DFT results

At the r2SCAN-L level, Bi4Sb2Se4S2Te3 (P-1) (remark: doubtful: it includes the strain energy of another functional's geometry) shows a mixing energy relative to Bi6Se4S2Te3 and Sb6Se4S2Te3 in the P-1 structure of -1.959 meV atom⁻¹.
At the r2SCAN level, BiSb5Se4S2Te3 (P1) (remark: doubtful: it includes the strain energy of another functional's geometry) shows a mixing energy relative to Bi6Se4S2Te3 and Sb6Se4S2Te3 in the P-1 structure of -0.044 meV atom⁻¹.